DFT results

| Crystal | Space group | Method | Result |
|---|---|---|---|
| Mg₂Pb₅S₄Se₃ | R3m, #160 | BEEF-vdW | hole mass (harmonic mean over directions) 0.203 m_e |
| Sr₄ZnAu | P4/mmm, #123 | PBEsol+SOC | computed band gap 0.00 eV |